DFT results

We ran RPBE on Hf2CSi in #31 (remark: doubtful: it includes the strain energy of another functional's geometry) and found that its ΔE_f is -0.48 eV per atom.
When S-site P in Zr2CS MAX phase (1 out of 8) is calculated with r2SCAN meta-GGA, the cell length a is 3.432 Å, the c-axis length is 12.20 Å, the average of the 6 shortest interatomic distances from the doping site is 2.672 Å and the relative change in volume per atom is 0.197 %.
When a 2D sheet of Sc3SbTe6 is calculated with HSEsol, the conduction band minimum below the vacuum level is 4.88 eV.
We ran r2SCAN meta-GGA on C-site N (next to 1 Si) in PbSi2C3 in #186 (1 out of 18) and found that its cell length a is 3.263 Å, its c-axis length is 16.59 Å, its mean separation between the doped site and its nearest neighbour (NN) is 1.717 Å and its relative change in volume per atom is -0.062 %.
When the (001) surface of B20 CoSi in P213 (4.4 Å film) is calculated with DFT (PBE), the average distance from each atom to its closest neighbor is 2.288 Å, the slab thickness between the outermost nuclei is 2.842 Å and the smallest interatomic separation is 2.275 Å.
We ran revPBE+D3(BJ) on Sb4As2PNF2 in #8 and found that its cell volume per atom is 20.1 Å3/atom.
We ran r2SCAN meta-GGA on NaH2OCl in Cmcm and found that its ΔE_f is -1.46 eV per atom.
When the (0001) facet of alpha-quartz GeO2 in #152 (5.6 Å slab) is calculated with PBEsol+D3, the ionisation energy is 8.07 eV.